Simulation summary

Ir(111) surface with a 1/4 ML (2×2) oxygen overlayer in fcc hollow sites, Sn atom (in ClSn; bonded to Cl, and to 3 Ir of the surface) of reacted SnCl4 (split into ClSn (on Ir) and 3 × Cl (on Ir)), coverage 0.98 per nm² by r2SCAN+rVV10 (remark: other products may be lower) -> bond distance R(Sn–Cl) 2.31 Å, distance from Sn to the nearest surface Ir atom 2.72 Å, length of the longest bond from tin to surface iridium 2.73 Å, z coordinate relative to the highest non-hydrogen atom of the slab without adsorbate 1.0 Å